First-principles data

* Mn1 Zn7 (Fm-3m): DFT (r2SCAN) rigidity modulus 41.6 GPa, modulus of elasticity 108 GPa, Poisson's ratio 0.30, ρ 7.64 g cm⁻³, hydrostatic bulk modulus 91.4 GPa, universal anisotropy index A^U 0.10